Relaxed structures from a DFT study of an O vacancy near the interface of nitrided SiO2 on 4H-SiC(11-20)

They can include metastable forms and reference structures, such as a clean host or a free molecule. Learned potentials proposed many of the starting structures, and made any amorphous part.

A periodic cell (C68H4N12O59Si107), relaxed in HSE06:
250
Lattice="10.6618 0 0 0 10.0772 0 0.2082 1.0451 27.3764" pbc="T T T"
Si 2.647 0.175 0.62
C 2.734 2.135 0.579
Si 8.025 0.415 0.734
Si 0.963 2.887 0.655
Si 9.975 5.391 0.687
Si 6.217 7.821 0.73
C 6.315 9.696 0.715
Si 6.27 2.859 0.801
Si 4.601 5.29 0.8
Si 0.95 7.849 0.784
N 7.853 2.159 0.928
N 0.893 4.646 0.874
N 6.22 4.609 0.917
N 4.645 7.041 0.924
N 10.027 7.139 0.914
N 1.019 9.61 0.868
C 0.047 2.131 2.142
C 8.945 4.673 2.126
C 3.63 9.662 2.143
Si 0.085 0.242 2.182
Si 5.386 0.267 2.212
Si 3.589 2.748 2.215
Si 8.918 2.782 2.187
C 3.592 4.645 2.236
Si 1.83 5.277 2.22
Si 7.174 5.288 2.212
C 1.889 7.157 2.23
C 7.219 7.174 2.169
Si 3.661 7.755 2.221
Si 8.993 7.801 2.192
C 8.972 9.704 2.161
C 5.352 2.149 2.259
Si 2.726 0.221 3.72
Si 8.076 0.251 3.738
C 2.696 2.12 3.735
Si 0.922 2.754 3.73
Si 9.829 5.286 3.73
Si 6.308 7.801 3.743
C 0.945 9.689 3.749
C 6.294 9.693 3.737
C 8.069 2.154 3.757
Si 6.277 2.769 3.772
C 0.94 4.647 3.758
C 6.292 4.663 3.769
Si 4.503 5.277 3.773
C 4.527 7.177 3.778
C 9.84 7.187 3.758
Si 0.966 7.796 3.761
Si 0.063 0.241 5.287
Si 5.397 0.241 5.277
C 0.051 2.134 5.279
C 5.382 2.135 5.293
Si 3.602 2.752 5.28
Si 8.941 2.763 5.294
C 3.607 4.642 5.296
C 8.943 4.653 5.275
Si 1.831 5.275 5.292
Si 7.169 5.285 5.297
C 1.847 7.172 5.293
C 7.181 7.179 5.284
Si 3.625 7.798 5.298
Si 8.955 7.802 5.29
C 3.618 9.687 5.27
C 8.949 9.69 5.28
C 2.715 2.133 6.821
C 8.046 2.138 6.828
Si 0.94 2.757 6.818
Si 6.27 2.761 6.825
C 0.942 4.646 6.825
C 6.274 4.65 6.829
Si 4.498 5.277 6.829
Si 9.832 5.281 6.817
C 4.506 7.173 6.833
C 9.839 7.175 6.823
Si 0.952 7.797 6.823
Si 6.282 7.799 6.816
C 0.948 9.686 6.828
C 6.278 9.688 6.815
Si 2.722 10.317 6.815
Si 8.055 10.321 6.818
C 7.171 7.174 8.347
Si 5.385 10.32 8.348
C 5.376 2.136 8.352
C 10.71 2.131 8.354
Si 3.601 2.758 8.362
Si 8.934 2.757 8.365
C 3.604 4.647 8.36
C 8.936 4.646 8.354
Si 1.828 5.277 8.358
Si 7.163 5.281 8.36
C 1.839 7.171 8.352
Si 3.614 7.798 8.365
Si 8.946 7.796 8.353
C 3.608 9.687 8.357
C 8.942 9.686 8.356
Si 10.718 10.316 8.368
C 2.706 2.132 9.905
C 8.036 2.133 9.902
Si 0.927 2.751 9.896
Si 6.261 2.761 9.885
C 0.933 4.64 9.889
C 6.268 4.649 9.893
Si 4.495 5.279 9.892
Si 9.819 5.273 9.893
C 4.507 7.176 9.902
C 9.836 7.168 9.883
Si 0.952 7.792 9.884
Si 6.282 7.799 9.88
C 0.942 9.682 9.917
C 6.274 9.687 9.878
Si 2.718 10.313 9.901
Si 8.05 10.317 9.893
C 5.373 2.144 11.413
C 10.694 2.124 11.428
Si 3.584 2.762 11.446
C 8.915 4.637 11.434
C 3.612 4.654 11.425
Si 1.826 5.264 11.418
Si 7.143 5.283 11.431
C 1.846 7.17 11.402
C 7.17 7.179 11.407
Si 3.625 7.795 11.445
Si 8.957 7.796 11.414
C 3.605 9.692 11.445
C 8.931 9.688 11.432
Si 5.392 10.321 11.408
Si 8.911 2.743 11.451
Si 10.707 10.305 11.466
Si 9.833 5.28 12.942
C 9.881 7.167 12.938
C 2.654 2.139 13.02
C 8.01 2.122 13.026
Si 0.878 2.714 12.994
Si 6.24 2.763 12.968
C 0.917 4.618 12.958
C 6.255 4.655 13.008
Si 4.47 5.285 12.986
C 4.545 7.168 13.016
Si 0.986 7.783 12.952
Si 6.312 7.794 12.965
C 6.286 9.69 12.952
Si 2.69 10.332 12.983
Si 8.064 10.295 12.999
C 0.936 9.672 13.063
N 5.211 2.131 14.24
N 1.999 7.096 14.212
N 10.563 1.996 14.307
N 3.475 4.617 14.291
N 7.321 7.134 14.252
N 9 9.575 14.336
Si 3.63 2.866 14.448
Si 1.867 5.365 14.387
Si 8.928 7.813 14.413
Si 5.317 10.445 14.361
Si 8.983 2.762 14.517
C 8.985 4.665 14.526
Si 7.231 5.381 14.452
Si 3.564 7.82 14.474
C 3.62 9.683 14.455
Si 10.589 10.323 14.555
H 3.114 10.045 15.358
O 6.231 10.059 15.622
O 0.902 5.155 15.702
O 9.635 7.109 15.72
H 8.404 2.268 15.784
O 6.449 4.965 15.803
Si 9.966 5.501 15.89
O 4.096 7.339 15.93
O 3.131 2.509 15.972
O 0.432 9.89 16.076
O 4.124 4.669 17.083
Si 5.698 5.059 17.211
Si 6.239 9.975 17.205
Si 3.299 3.318 17.383
O 9.512 5.066 17.379
Si 4.514 7.568 17.473
O 7.591 9.257 17.637
O 4.968 9.108 17.701
Si 0.475 9.912 17.716
O 6.313 1.382 17.788
O 5.755 6.567 17.771
O 1.859 3.56 18.037
O 0.443 1.379 18.151
O 6.363 3.991 18.22
O 1.792 9.224 18.351
O 4.164 2.522 18.504
O 3.319 7.189 18.491
O 9.938 9.158 18.495
Si 5.77 2.572 18.706
Si 9.886 5.019 18.948
Si 0.925 2.65 18.994
Si 8.418 9.28 19.009
O 0.491 5.996 19.227
O 10.28 3.513 19.375
Si 2.495 8.221 19.438
O 8.683 5.533 19.907
O 7.865 8.035 19.866
O 8.19 10.609 19.912
O 6.242 2.353 20.218
O 3.651 9.036 20.233
O 1.768 2.225 20.296
Si 0.802 6.841 20.588
Si 8.541 6.904 20.776
Si 7.122 1.2 20.934
O 10.038 7.49 21.085
O 6.047 10.101 21.324
Si 4.469 9.7 21.457
O 3.721 1.015 21.722
Si 2.352 1.843 21.732
O 1.077 5.776 21.815
O 7.988 1.95 22.093
O 7.645 6.651 22.09
O 1.199 0.98 22.485
O 2.731 3.139 22.626
O 9.733 4.1 22.58
O 4.303 8.611 22.632
O 7.067 4.247 22.917
Si 8.364 3.269 22.982
Si 0.221 5.179 23.071
Si 6.927 5.819 23.295
O 5.386 6.333 23.535
O 10.196 6.356 23.919
Si 4.988 7.888 23.889
O 1.258 4.577 24.146
O 6.434 8.546 24.093
Si 1.069 10.86 24.085
Si 2.354 3.413 24.174
O 8.644 2.769 24.504
O 1.983 9.62 24.531
O 10.193 10.706 24.48
O 7.737 5.976 24.696
O 1.666 2.099 24.812
O 7.616 10.518 25.027
O 3.612 3.774 25.104
Si 9.156 6.651 25.103
O 8.934 8.249 25.056
Si 8.939 1.342 25.192
O 4.05 8.212 25.185
Si 7.487 8.933 25.224
Si 2.889 9.179 25.793
Si 4.053 4.003 26.637
O 9.614 6.128 26.564
O 3.416 10.497 26.641
O 6.96 8.411 26.651
O 9.18 1.369 26.783
O 5.602 3.482 26.848
H 0.437 3.632 26.789
O 1.898 8.388 26.799
O 4.125 5.627 26.87
H 5.98 11.083 27.202

A periodic cell (C136H8N24O119Si214, charge +2), relaxed in HSE06:
501
Lattice="10.6618 10.0772 0 -10.6618 10.0772 0 0.2082 1.0451 27.3764" pbc="T T T"
Si -8.035 10.238 0.62
Si 2.629 10.239 0.615
C -7.94 12.199 0.584
C 2.721 12.2 0.579
Si 0.947 2.874 0.663
Si -0.717 5.381 0.725
Si -4.471 7.811 0.736
Si 6.195 7.804 0.731
C -4.363 9.683 0.721
C 6.3 9.678 0.718
Si 0.948 12.954 0.658
Si -0.709 15.457 0.702
Si 4.591 5.274 0.8
Si 0.931 7.838 0.788
Si -2.653 10.473 0.753
Si 8.008 10.468 0.753
Si -4.392 12.923 0.813
Si 6.263 12.921 0.803
Si 4.589 15.353 0.799
Si 0.935 17.91 0.799
N -4.45 4.596 0.916
N 0.867 4.636 0.869
N -6.037 7.027 0.926
N 4.625 7.026 0.922
N -0.653 7.129 0.921
N -9.66 9.595 0.872
N 1.002 9.598 0.867
N -2.81 12.22 0.934
N 7.849 12.217 0.928
N -4.45 14.673 0.919
N 0.874 14.714 0.871
N -0.65 17.205 0.92
C 0.038 2.12 2.15
C -1.732 4.659 2.148
C -7.045 9.65 2.139
C 3.617 9.651 2.136
C 0.04 12.199 2.147
C -1.728 14.738 2.138
Si 0.073 0.231 2.19
Si -1.754 2.767 2.195
C 3.579 4.633 2.233
Si -3.501 5.276 2.217
Si 1.816 5.266 2.217
C 1.875 7.146 2.227
C -3.457 7.164 2.165
C 7.207 7.164 2.166
Si -7.016 7.744 2.225
Si 3.646 7.744 2.219
Si -1.684 7.794 2.199
C -1.7 9.694 2.172
C 8.961 9.693 2.173
Si -5.289 10.334 2.217
Si 0.074 10.31 2.186
Si 5.373 10.332 2.214
Si -7.082 12.814 2.221
Si -1.75 12.848 2.194
Si 3.58 12.814 2.216
C 3.58 14.71 2.234
Si 1.817 15.343 2.219
Si -3.497 15.354 2.215
C 1.877 17.223 2.239
Si -1.681 17.868 2.197
C -5.319 12.216 2.265
C 5.344 12.214 2.26
Si 0.916 2.746 3.734
Si -0.842 5.277 3.741
Si -4.364 7.793 3.743
Si 6.299 7.793 3.74
C -4.377 9.685 3.739
C 0.938 9.681 3.748
C 6.285 9.685 3.738
Si -7.945 10.289 3.72
Si -2.595 10.322 3.744
Si 2.717 10.29 3.716
Si 8.066 10.32 3.746
C -7.973 12.188 3.739
C 2.691 12.189 3.736
Si 0.917 12.824 3.731
Si -0.839 15.355 3.735
C 0.932 4.639 3.758
C -4.38 4.654 3.772
Si 4.494 5.269 3.77
C -6.143 7.169 3.778
C -0.831 7.178 3.76
C 4.519 7.169 3.772
Si 0.957 7.789 3.759
C -9.725 9.681 3.753
C -2.6 12.223 3.763
C 8.06 12.221 3.763
Si -4.391 12.84 3.776
Si 6.269 12.838 3.773
C -4.378 14.733 3.77
C 0.934 14.716 3.759
Si 4.493 15.346 3.772
C -0.829 17.256 3.761
Si 0.957 17.865 3.767
Si 0.058 0.236 5.29
C 0.047 2.129 5.283
Si -1.725 2.758 5.297
C -1.725 4.647 5.283
C 3.603 4.636 5.294
Si -3.498 5.28 5.297
Si 1.827 5.27 5.288
C -3.485 7.173 5.282
C 1.843 7.166 5.289
C 7.178 7.174 5.28
Si -7.041 7.793 5.297
Si -1.713 7.797 5.29
Si 3.62 7.794 5.29
C -7.048 9.682 5.27
C -1.717 9.686 5.282
C 3.614 9.682 5.266
C 8.944 9.685 5.285
Si -5.27 10.313 5.277
Si 0.058 10.314 5.285
Si 5.392 10.313 5.277
C -5.283 12.207 5.296
C 0.048 12.207 5.281
C 5.379 12.207 5.296
Si -7.064 12.824 5.28
Si -1.723 12.836 5.295
Si 3.599 12.825 5.279
C -1.723 14.725 5.279
C 3.603 14.714 5.297
Si 1.828 15.348 5.29
Si -3.496 15.358 5.295
C 1.844 17.244 5.296
Si -1.711 17.874 5.291
Si 0.939 2.755 6.817
C -4.388 4.648 6.831
C 0.94 4.643 6.824
Si -0.831 5.279 6.818
Si 4.498 5.275 6.821
C -6.155 7.171 6.833
C -0.824 7.172 6.821
C 4.507 7.171 6.823
Si -4.381 7.798 6.813
Si 0.951 7.795 6.815
Si 6.282 7.798 6.81
C -9.715 9.684 6.831
C -4.385 9.686 6.814
C 0.948 9.684 6.824
C 6.278 9.686 6.815
Si -7.941 10.315 6.814
Si -2.609 10.319 6.816
Si 2.721 10.316 6.808
Si 8.054 10.319 6.819
C -7.948 12.207 6.823
C -2.615 12.213 6.83
C 2.716 12.209 6.823
C 8.046 12.212 6.833
Si -4.392 12.837 6.823
Si 0.941 12.834 6.815
Si 6.27 12.837 6.825
C -4.388 14.726 6.828
C 0.943 14.722 6.826
Si -0.829 15.357 6.815
Si 4.498 15.353 6.827
C -0.822 17.25 6.823
Si 0.953 17.873 6.823
C -3.488 7.175 8.345
C 1.843 7.172 8.344
C 7.177 7.176 8.341
Si -1.715 7.798 8.346
Si 3.617 7.799 8.347
C 3.612 9.689 8.35
Si -5.276 10.321 8.343
Si 5.388 10.322 8.344
Si -1.711 17.876 8.349
C 0.05 2.132 8.357
Si -1.725 2.758 8.365
C -1.723 4.646 8.358
C 3.606 4.646 8.356
Si -3.496 5.282 8.357
Si 1.832 5.277 8.35
Si -7.045 7.799 8.362
C -7.051 9.688 8.357
C -1.717 9.687 8.352
C 8.946 9.687 8.358
Si 0.058 10.319 8.358
C -5.283 12.214 8.352
C 0.052 12.211 8.353
C 5.38 12.214 8.357
Si -7.058 12.835 8.357
Si -1.723 12.837 8.36
Si 3.606 12.838 8.36
C -1.721 14.725 8.354
C 3.608 14.726 8.362
Si -3.494 15.36 8.351
Si 1.834 15.357 8.354
C 1.844 17.251 8.354
Si 0.059 20.394 8.368
Si 0.933 2.754 9.892
C 0.938 4.643 9.888
C -4.387 4.653 9.896
Si -0.837 5.277 9.889
Si 4.503 5.282 9.877
C -6.147 7.18 9.902
C -0.819 7.171 9.877
C 4.518 7.179 9.879
Si -4.374 7.803 9.874
Si 0.957 7.797 9.869
Si 6.293 7.803 9.867
C -9.712 9.686 9.919
C -4.382 9.691 9.873
C 0.95 9.687 9.906
C 6.282 9.691 9.877
Si -7.937 10.317 9.899
Si -2.607 10.323 9.882
Si 2.724 10.321 9.887
Si 8.058 10.322 9.89
C -7.951 12.212 9.905
C -2.618 12.216 9.9
C 2.714 12.216 9.908
C 8.043 12.215 9.908
Si -4.394 12.842 9.877
Si 0.936 12.836 9.887
Si 6.268 12.843 9.885
C -4.386 14.731 9.888
C 0.943 14.724 9.889
Si -0.832 15.356 9.886
Si 4.502 15.361 9.889
C -0.814 17.251 9.881
Si 0.962 17.874 9.883
C 0.043 2.131 11.431
C -1.738 4.643 11.441
C 3.621 4.657 11.415
Si -3.51 5.289 11.428
Si 1.837 5.27 11.405
C -3.48 7.185 11.405
C 1.855 7.177 11.389
C 7.189 7.187 11.396
Si -7.025 7.803 11.442
Si -1.697 7.805 11.399
Si 3.635 7.803 11.402
C -7.047 9.7 11.448
C -1.72 9.696 11.421
C 3.615 9.7 11.432
C 8.943 9.697 11.435
Si -5.261 10.328 11.398
Si 0.054 10.316 11.444
Si 5.401 10.329 11.399
C -5.279 12.229 11.409
C 0.045 12.212 11.422
C 5.384 12.229 11.421
Si -7.066 12.843 11.436
Si -1.737 12.83 11.44
Si 3.596 12.848 11.444
C -1.732 14.724 11.432
C 3.624 14.739 11.429
Si -3.503 15.368 11.415
Si 1.84 15.352 11.413
C 1.858 17.257 11.408
Si -1.687 17.882 11.407
Si -1.74 2.749 11.451
Si 0.06 20.389 11.465
Si -0.814 5.292 12.936
C -0.768 7.177 12.929
Si 0.994 7.795 12.928
Si 6.332 7.8 12.941
C -4.361 9.699 12.939
Si -0.807 15.37 12.933
C -0.761 17.256 12.94
Si 0.894 2.723 12.988
C 0.931 4.628 12.958
Si 4.489 5.291 12.958
C -6.099 7.178 13.015
C 4.566 7.174 12.954
Si -4.336 7.804 12.955
C 0.949 9.683 13.042
C 6.299 9.699 12.953
Si -7.949 10.343 12.989
Si -2.588 10.311 12.978
Si 2.697 10.344 12.958
Si 8.077 10.307 12.994
C -7.992 12.229 13.024
C -2.638 12.213 13.017
C 2.669 12.226 13.029
C 8.022 12.213 13.036
Si 0.894 12.81 12.98
Si 6.251 12.849 12.972
Si -4.404 12.852 12.951
C -4.39 14.744 12.996
C 0.939 14.711 12.958
C 6.269 14.741 13.016
Si 4.483 15.372 12.986
Si 1.009 17.873 12.959
C 0.956 19.762 13.072
N 2.015 7.108 14.199
N -5.424 12.226 14.235
N -3.332 17.222 14.246
N 2.03 17.192 14.229
N -0.084 2.015 14.308
N 3.502 4.637 14.287
N -3.326 7.149 14.256
N -1.645 9.596 14.317
N 9.004 9.589 14.341
Si 5.318 10.45 14.339
N -0.085 12.096 14.29
N 5.224 12.208 14.258
N 3.494 14.706 14.304
Si -3.414 5.396 14.449
Si 1.892 5.373 14.367
Si -1.72 7.839 14.387
Si 3.582 7.822 14.364
C 3.628 9.677 14.434
Si -5.304 10.464 14.352
Si -7.001 12.96 14.429
Si -3.397 15.466 14.42
Si 1.886 15.459 14.387
Si -1.719 17.901 14.404
Si -1.66 2.776 14.518
C -1.653 4.687 14.549
Si -7.061 7.836 14.475
C -7.003 9.702 14.468
Si -0.063 10.353 14.503
Si -1.664 12.855 14.503
Si 3.64 12.957 14.459
C -1.65 14.757 14.52
Si -0.066 20.418 14.543
H 3.097 10.024 15.329
H -7.513 10.061 15.37
O 6.185 10.023 15.647
O -4.311 10.118 15.576
O 0.938 5.189 15.711
O -0.996 7.159 15.706
O 0.921 15.249 15.707
O -1.022 17.204 15.723
O -4.177 4.949 15.81
O 4.238 7.267 15.767
H -2.234 12.365 15.776
H 8.429 12.365 15.795
O -4.146 15.026 15.793
Si -0.653 5.565 15.861
O -6.465 7.384 15.927
Si -0.677 15.598 15.889
O 0.468 9.957 16.033
O -7.466 12.629 15.977
O 3.151 12.623 16.006
O 0.42 20.019 16.079
O 4.225 4.716 17.139
Si -4.188 10.024 17.146
O 4.154 14.791 17.117
Si 6.227 10.035 17.209
Si -4.836 15.106 17.212
Si 5.733 15.15 17.209
Si 4.573 7.404 17.289
O -1.03 5.252 17.445
Si -5.991 7.636 17.445
Si -7.239 13.403 17.382
Si 3.301 13.456 17.403
O -1.117 15.181 17.394
O 4.811 9.126 17.638
O -2.778 9.37 17.554
Si 0.585 10.111 17.636
O 5.85 6.576 17.746
O -5.415 9.128 17.68
O 7.461 9.223 17.748
Si 0.471 20.058 17.704
O -4.81 6.573 17.774
O -4.135 11.498 17.758
O 6.245 11.481 17.827
O 2 3.572 18.082
O 2.125 9.755 18.11
O 0.354 11.622 18.092
O 1.877 13.719 18.086
O 0.441 1.452 18.161
O -4.171 14.084 18.245
O 6.392 14.091 18.247
O 3.329 7.429 18.326
O -8.827 9.354 18.294
O -0.436 9.211 18.544
O -6.343 12.581 18.455
O 4.154 12.65 18.543
O 3.47 17.466 18.491
O -0.756 19.319 18.475
Si 3.395 9.012 18.676
Si -4.741 12.638 18.69
Si 5.755 12.703 18.754
Si -0.476 5.104 18.911
Si 1.064 2.643 19.015
Si -2.009 9.334 18.956
Si 0.913 12.815 19.019
Si -0.803 15.163 18.974
Si 8.408 9.313 19.061
O 0.43 16.158 19.325
O -0.183 3.619 19.399
O 0.742 6.143 19.379
Si -7.947 8.513 19.364
O -0.374 13.676 19.447
O -2.61 8.002 19.707
O 7.866 8.088 19.942
O 8.174 10.663 19.931
O -2.06 15.644 19.88
O -2.326 10.561 19.962
O 3.975 9.33 20.089
O -6.802 9.412 20.063
O -1.416 5.667 20.25
O -4.282 12.406 20.199
O -8.778 12.254 20.307
O 1.757 12.265 20.281
O 6.241 12.459 20.254
O 1.814 17.953 20.546
Si 0.669 16.85 20.774
Si -2.217 16.959 20.83
Si 0.187 6.377 20.873
Si -2.159 7.082 20.907
Si -3.416 11.271 20.954
Si 7.149 11.338 20.994
O -0.743 17.484 21.264
O -0.667 7.638 21.386
O -4.502 10.132 21.377
Si -6.102 9.822 21.457
Si 4.543 9.804 21.545
O 6.107 10.203 21.508
O 3.67 11.107 21.823
Si -8.271 11.928 21.798
Si 2.287 11.932 21.761
O -6.853 11.179 21.887
O 1.021 15.754 21.91
O 0.91 5.573 22.008
O -3.172 6.689 22.046
O -2.602 12.018 22.133
O 8 12.077 22.146
O -3.18 16.674 22.077
O -6.348 8.621 22.504
O 4.288 8.57 22.535
O -9.444 11.043 22.484
O 1.13 11.057 22.481
O 2.634 13.242 22.64
O 2.628 3.196 22.67
O -0.982 14.166 22.654
O -0.991 4.024 22.806
O 6.996 14.362 22.911
O -3.662 14.276 22.958
Si -2.338 13.337 23.055
Si 8.249 13.346 23.121
Si 0.168 15.21 23.183
Si -3.849 5.842 23.317
Si -3.828 15.85 23.326
Si 0.137 5.047 23.371
O -5.379 6.351 23.511
O 5.291 6.292 23.551
Si -5.749 7.927 23.829
Si 4.923 7.861 23.858
O -0.511 16.414 23.982
O -0.52 6.317 24.06
O -4.285 8.543 24.063
O 6.369 8.513 24.069
Si -9.666 10.845 24.079
Si 1.004 10.844 24.085
Si 2.314 13.468 24.216
Si 2.354 3.363 24.258
O 1.2 14.616 24.26
O 1.24 4.522 24.383
O 10.09 10.821 24.391
O 1.904 9.59 24.516
O -0.539 10.71 24.462
O -8.843 9.565 24.565
O -2.08 12.853 24.579
O 8.415 12.855 24.647
O -3.01 6.004 24.688
O -2.99 16.044 24.702
O -8.995 12.108 24.836
O 1.64 12.133 24.821
O -3.115 10.529 25.023
O 7.536 10.488 25.022
O -1.792 18.317 25.046
O 3.973 8.211 25.125
O -6.696 8.255 25.1
O -1.806 8.259 25.052
O -7.013 13.785 25.119
O 3.6 13.817 25.106
Si -1.576 16.719 25.139
Si -1.612 6.669 25.189
Si -3.257 8.948 25.219
Si 7.414 8.903 25.214
Si -1.777 11.406 25.219
Si 8.839 11.403 25.222
Si -7.853 9.176 25.785
Si 2.829 9.172 25.778
O -1.172 6.124 26.632
O -3.774 8.403 26.634
O 6.896 8.381 26.639
O -7.296 10.489 26.618
O 3.377 10.483 26.62
Si 4.044 14.064 26.643
O -1.121 16.2 26.596
Si -6.6 14.055 26.66
H 0.414 3.603 26.806
O 1.861 8.372 26.793
O -1.508 11.389 26.798
O 9.15 11.371 26.792
O 5.594 13.546 26.847
H 0.417 13.691 26.797
O 1.888 18.432 26.823
O 4.122 5.605 26.865
O -5.054 13.536 26.861
O 4.118 15.691 26.861
H -4.693 11.078 27.209
H 5.97 11.072 27.205
